Calculated properties

crystal & symmetry & theory & remark & energy of mixing from KNa2TlCl4 and KNa2TlBr4 in the P2/m structure [meV/atom] \\
\hline
KNa$_{2}$TlBr$_{3}$Cl & Pm & SCAN & doubtful: it includes the strain energy of another functional's geometry & 4.257 \\